First-principles data

According to HSE06 (partly with r2SCAN force constants) + T-matrix and Boltzmann transport, W on Zn's site in ZnInGaO4 in R3m (ordered model, charge +4, no free-carrier scattering, 1e20 defects/cm³) (remark: the same calculation in r2SCAN missed its lab check on dopants that give free carriers; the defect's scattering is probably a little low; the real, disordered material conducts heat much less well) has a mean phonon-defect scattering rate (0.5 THz) of 0.12 ns⁻¹, a mean phonon-defect scattering rate (1 THz) of 2.1 ns⁻¹, a mean phonon-defect scattering rate (1.5 THz) of 14 ns⁻¹, a mean phonon-defect scattering rate (2 THz) of 93 ns⁻¹, a mean phonon-defect scattering rate (3 THz) of 130 ns⁻¹ and a mean phonon-defect scattering rate (4 THz) of 180 ns⁻¹.

At the r2SCAN-D4/SMD//B3LYP-D4 with 12 explicit outer waters level, [Al(H<sub>2</sub>O)<sub>6</sub>]³⁺(aq) + C<sub>6</sub>H<sub>12</sub>NO<sub>4</sub>⁻(aq) ⇌ [Al(C<sub>6</sub>H<sub>13</sub>NO<sub>4</sub>)(OH)(H<sub>2</sub>O)<sub>4</sub>]²⁺(aq) + H<sub>2</sub>O (ligand, in any protonation state: bicinate) (remark: the same calculation in ωB97M-V/SMD missed its lab check; the method's mean absolute error on like measurements is 1.9 log units) shows a log10 of the binding constant at 25 °C of 11.1.

According to r2SCAN+rVV10, the reaction SiH2Cl2(g) → SiH2Cl* + Cl* (dissociative adsorption; SiH2Cl goes to the Sn atom and Cl to the Si atom) at the two atoms of one dimer (bare Si and bare Sn) on otherwise H-covered Si(001)-2×1 (2.36 nm² cell) has a length of the new Si-Sn bond in the product of 2.57 Å and a length of the new Cl-Si bond in the product of 2.08 Å.

At the TASK on r2SCAN+rVV10 geometries level, a wurtzite-phase AlN(0001) capacitor with NbO<sub>2</sub>-terminated SrNbO<sub>3</sub>(001) top and bottom electrodes shorted together (single-domain ferroelectric 8 cation planes thick, misfit taken up by straining cubic perovskite SrNbO<sub>3</sub>, abrupt interfaces) (remark: the same calculation in r2SCAN+rVV10 missed its lab check; the electrode is strained by up to 5.7%; an electrode reconstructed; includes any change in the interface's bonding) shows a change in the electron barrier on polarization switching (pointing away from the electrode minus toward it) of 0.48 eV.

According to DFT-PBEsol, the polar Pca2₁ phase of ZrO<sub>2</sub> with 12.5 cat.% Y and 12.5 cat.% Ta (cell and ions relaxed to zero stress, single Zr<sub>24</sub>Y<sub>4</sub>Ta<sub>4</sub>O<sub>64</sub> SQS cell, single-domain state, 1 along the long axis, 3 along P measured from the fluorite phase) (remark: not checked against measurements) has a piezoelectric constant e33 of -1.69 C/m², a piezoelectric constant e31 of -1.81 C/m², a piezoelectric constant e32 of -1.75 C/m², a piezoelectric constant e15 of -0.28 C/m² and a piezoelectric constant e24 of 0.80 C/m².

At the RPBE//r2SCAN+rVV10 level, the etch step (*N)2(*NH)SiH + HF(g) + H2O(g) → (*N)2(*NH)SiF + H2(g) + H2O(g) (HF replacing H, with H2O as the proton's relay) on β-Si3N4(0001) with 6.0 Si-H and 6.0 NH per nm² (1.50 nm² surface cell) (remark: not checked against measurements) shows a co-adsorption energy of both molecules before reaction (negative if bound) of -0.32 eV, a reaction energy (from the separated reactants to the separated products) of -1.31 eV, a reaction energy (from the separated reactants to the adsorbed products, before desorption) of -1.32 eV and a desorption energy of both gaseous products of 0.00 eV.

According to a collision-limit estimate on PBE0-D3(BJ) with Lindemann falloff, the gas-phase reaction NHCHCHNH → NHCHCHN + H (remark: not checked against measurements) has a log10 of an upper bound on the rate constant in s⁻¹ (300 °C, in 100 Pa of N2) of -16.5.

At the RPBE//rev-vdW-DF2 level, cyclo[CH(O)CHCHCHCH]* + * → cyclo[CCH(O)CHCHCH]* + H* over Ru(10-15) (remark: not checked against measurements) shows a reaction energy (each species adsorbed separately) of 0.40 eV.

At the scalar-relativistic PBE0 level, a free pair of neutral calcium and iron atoms (lowest state found, referenced to the free atoms) (remark: not checked against measurements) shows an interaction energy (0.5 Å apart) of 990.5 eV, an interaction energy (0.6 Å apart) of 530.0 eV, an interaction energy (0.7 Å apart) of 285.9 eV, an interaction energy (0.8 Å apart) of 162.6 eV, an interaction energy (0.9 Å apart) of 96.90 eV and an interaction energy (1 Å apart) of 59.60 eV.

According to r2SCAN-D4//ωB97X-D3(BJ), gaseous Ni(allyl)⁻ (triplet, anion of: (allyl)nickel) (remark: the singlet is spin-contaminated, so the true gap is probably about twice this) has an electronic energy of the singlet relative to the triplet of 0.22 eV.

According to harmonic transition-state theory on RPBE//rev-vdW-DF2, cleavage of chlorine from surface-bound SiCl<sub>3</sub>I, with SiCl<sub>2</sub>I and Cl both staying adsorbed, on tetragonal WSi<sub>2</sub>(112) terminated by silicon has a log10 of the backward rate constant in s⁻¹ (300 °C, per site at unit coverages) of -5.3 and a log10 of the reaction probability per collision from the gas (300 °C) of -11.5.

At the r2SCAN+rVV10 level, the reaction 2 P (top layer) → P2(g) + a dimer vacancy (desorption of a group V dimer) at the two atoms of one dimer (bare P and bare P) on clean Si(001)-2×1 at an in-plane strain of +3.0% (2.51 nm² surface cell) (remark: not checked against measurements) shows a reaction energy (to the separated products) of 5.08 eV.

According to r2SCAN on HSE06 geometries, Cl on C's site next to a vacancy of Si in 4H-SiC in P63mc (4H polytype, charge +2, spin 3/2, on the hexagonal site of Si and the quasi-cubic site of C, about Cs symmetry, nucleus: C with 3 Si at 1.84 to 1.85 Å, with the most spin, mean of 3 alike) (remark: a state with opposed spins is lower; the ground state is unsure; in a test radical the isotropic part was over 25% off the all-electron value) has an isotropic ¹³C hyperfine coupling a of 50.4 MHz and an axial ¹³C hyperfine coupling b (A∥ = a + 2b) of 21.7 MHz.

According to DFT-r2SCAN, regular network Al-O bond near the interface of a-In<sub>3</sub>GaZn<sub>2</sub>O<sub>8</sub> with an a-Al<sub>2</sub>O<sub>3</sub> overlayer (2.8 Å into the amorphous Al2O3 from interface 2, total charge 0, reaction: among the atoms of Al-O + HF, a step that breaks O-Al, Al-O, Al-O and O-H and forms Al-O, Al-O and O-H) (remark: one path at one site in one model; an end point may not be fully relaxed; not checked against measurements) has an energy of the initial state relative to the neutral site alone and HF in the gas of -0.23 eV and an energy of the final state relative to the neutral site alone and HF in the gas of -0.63 eV.

According to PBE0-D3(BJ), the gas-phase reaction SiMe3(dmp) → SiMe3 + dmp (dmp: 3-dimethylaminopropyl) has a Si-C distance to the leaving ligand in the reactant of 1.878 Å, a Si-N distance to the leaving ligand in the reactant of 4.739 Å, a total Wiberg-Mayer bond order to the leaving ligand of 0.88, a relaxed force constant of the bond that breaks of 278 N/m, a Bader charge on the leaving ligand in the reactant of -0.70 e and an electronic dissociation energy to unrelaxed fragments of 409 kJ/mol.

At the DFT-r2SCAN level, H_i defect in amorphous In-Ga-Zn oxide, cation ratio In:Ga:Zn = 4:1:1 (Δμ = 0 relative to ½H<sub>2</sub>, E<sub>F</sub> = CBM, sample 3 with 174 atoms) (remark: a learned potential made the glass; the activation energy is too high, to judge by measurements) shows a lowest formation energy plus long-range migration barrier (charge +1) of -0.11 eV.

At the DD-RSH-CAM level, F on O's site in cubic Sc2O3 in Ia-3 shows a distance from the F atom to its nearest neighbour, Sc (charge +1) of 2.18 Å, a displacement of the F atom from the lattice site (charge +1) of 0.06 Å, a distance from the F atom to its nearest neighbour, Sc (charge 0) of 2.20 Å, a displacement of the F atom from the lattice site (charge 0) of 0.05 Å, a distance from the F atom to its nearest neighbour, Sc (charge -1) of 2.08 Å and a displacement of the F atom from the lattice site (charge -1) of 0.28 Å.

According to transition-state theory on optB88-vdW//r2SCAN+rVV10 (no better than guessing on published processes), the initial uptake of (ethylcyclopentadienyl)(pyrrolyl)ruthenium after the inhibitor aniline (100 Pa; a full layer wherever it stays) on clean (0001) surface of ruthenium in comparison with amorphous SiO<sub>2</sub> bearing 4.1 OH per square nanometer (gas-phase precursor at a pressure of 10 Pa) (remark: r2SCAN+rVV10 missed its lab check on sticking probabilities; first steps on ideal surfaces, not a film's selectivity; one patch of a glass that a learned potential made; the slab has a lower form; this approach missed its lab check on selectivity; uptake on Ru(0001) may be too high; uptake on SiO2 is rough) has a log10 of the uptake rate on Ru(0001) over that on SiO2 (150 °C) of 0.0 and a log10 of the uptake rate on Ru(0001) over that on SiO2 (350 °C) of 2.1.

At the r2SCAN-D4//ωB97X-D3(BJ) level, the ligand-exchange pathway from MoO<sub>2</sub>Br<sub>2</sub> + Al(CH<sub>3</sub>)<sub>2</sub>Cl to MoO<sub>2</sub>BrCl + Al(CH<sub>3</sub>)<sub>2</sub>Br in the gas phase (remark: not checked against measurements) shows a reaction enthalpy at 298 K of 5.5 kJ/mol.

At the r2SCAN+rVV10 level, wurtzite GaN with Zn on 8.33% of the cation sites and Si on 8.33% of the cation sites ((0001) film at +2% biaxial strain, one quasi-random Ga40Zn4Si4N48 cell) (remark: not checked against measurements) shows a longitudinal sound speed along c at open circuit of 7.95 km/s.

At the transition-state theory on r2SCAN+rVV10 level, the reaction O-H* + MoCl5 → O-MoCl4* + HCl at a full inhibitor layer of aniline (bound by aniline + OH* → C6H6N* + H2O; 2.7 per nm²), less one molecule per cell, on amorphous MoO3 with 4.1 OH per nm² (a model of molybdenum's native oxide) (1.46 nm² cell, gas at 10 Pa) (remark: not checked against measurements; from a constrained structure, not a true saddle; one patch of a glass that a learned potential made; the constraint may raise the top; with estimated vibrations) shows a Arrhenius activation energy of the reaction from the adsorbed state (400 °C) of 1.07 eV, a log10 of the prefactor of the reaction from the adsorbed state in s⁻¹ (400 °C) of 13.2, a log10 of the rate constant of the reaction from the adsorbed state in s⁻¹ (400 °C) of 5.2, a log10 of the reverse rate constant in s⁻¹ (400 °C) of 9.8 and a log10 of the reaction probability per collision (400 °C) of -0.1.

At the RPBE//rev-vdW-DF2 level, atomic F overlayer on the Al-Rh co-terminated (110) face of RhAl (surface cell area 1.01 nm²) (remark: not checked against measurements; the surface itself rearranges) shows a mean formation energy per adsorbate (9.9 per nm², against F2(g)) of -3.22 eV.

According to DFT-PBEsol, randomly distributed Al vacancies in CuAl in No. 12 (c = 6.0/100 per lattice site, or 12% relative to Al sites only) has a root-mean-square displacement of the atoms from their lattice sites of 0.13 Å and a largest principal strain against the perfect crystal at equal volume (in any cell, uncertain by up to 2 points) of 2.0 %.

According to rev-vdW-DF2, B<sub>2</sub>H<sub>6</sub>(ads) on clean Ta(110) (coverage 0.81 per nm², reacted: split into 2 × BH2 (on Ta) and 2 × H (on Ta), 4 B-H bonds opened) (remark: the same calculation in r2SCAN+rVV10 missed its lab check) has a reactive adsorption energy from the gas (negative if exothermic) of -4.52 eV.